First-principles data

With DFT-PBE, we obtain for the (11$\bar{2}$0) surface plane of Sr$_2$OS [R$\bar{3}$m, #166] (7.8 Å thick layer) a theoretical minimum direct energy gap of 2.272 eV.

With SevenNet-l3i5 (machine-learned potential), we obtain for the (11$\bar{2}$0) surface plane of WSiC$_2$ [P6$_3$mc, #186] (4.6 Å thick layer) an E$_{surf}$ of 2.71 J m⁻².

Calculations on a neutral tin vacancy in SnGeTe$_2$ [P4/mmm, #123] (32-atom cell, μ$_i$ = μ$_i$(pure element)) with DFT-PBEsol (remark: doubtful) yield a defect formation energy of 0.72 eV.

With DFT-PBEsol, we obtain for a neutral carbon vacancy (site 1 of 2) in GeSi$_9$C$_2$ [P1, #1] (24-atom cell, μ$_i$ = μ$_i$(pure element)) a defect formation energy of 0.13 eV.

With SevenNet-0 (machine-learned potential), we obtain for the (11$\bar{2}$0) surface plane of MgZnO$_2$ [P3m1, #156] (9.8 Å thick layer) an E$_{surf}$ of 1.13 J m⁻².

Calculations on an atomically thin sheet of Ge$_2$SSe [Pmc2$_1$, #26] (4 ML) with DFT-PBEsol yield a hole eff. mass (directional harmonic avg.) of 0.415 m0.

Calculations on a neutral germanium vacancy (site 4 of 4) in Ge$_2$Si$_3$ [Imm2, #44] (30-atom supercell) with DFT-PBE yield an average outward breathing displacement of the defect's nearest neighbours of -0.231 angstrom and a max. displacement of host atoms of 0.330 angstrom.

Calculations on the (001) surface plane of lithium aluminum oxide [P4$_1$2$_1$2, #92] (6.3 Å thick layer) with LAK yield an electron affinity of 2.31 eV.

Calculations on a neutral oxygen vacancy (site 2 of 12) in Li$_4$Nb$_3$Mn$_3$Te$_2$O$_{16}$ [Cm, #8] (28-atom cell, μ$_i$ = μ$_i$(pure element)) with r2SCAN+rVV10 (remark: not the ground state; doubtful: it includes the strain energy of another functional's geometry) yield a defect formation energy of 3.96 eV.

With DFT-PBEsol, we obtain for a (110) thin film of cobalt disilicide (thickness ≈ 9 Å, W substituted for the outermost Si) a magnetization M of 0.07 μB per atom.

With DFT-PBEsol, we obtain for the (11$\bar{2}$0) surface plane of SrSnSe$_2$ [R$\bar{3}$m, #166] (6.6 Å thick layer) an ionisation energy of 3.61 eV.

Calculations on HfZrSi$_2$O$_8$ [Pm, #6] with DFT-PBE yield an enthalpy of formation of -2.93 eV/atom.